First-principles data

the study of a molecule's splitting in DFT (r²SCAN, on a path from the gas that only a learned potential relaxed) gives the (100) face of La4Zn2O in Fd-3m, no. 227 (remark: on the La side of (100)) a kinetic barrier to dissociative adsorption of H2 gas with the r2SCAN meta-GGA of 0 eV. r²SCANh predicts that Pd4SiSb in Pnma, no. 62 has a volume of 15.9 Å³ per atom.